First-principles data

According to SevenNet-0 (machine-learned potential), tetragonal CoCu2Al3 intermetallic (space group P4/mmm) (remark: doubtful: it relaxed to a cell whose proportions differ from the given one's by over 8%) has a formation energy of -0.36 eV/atom.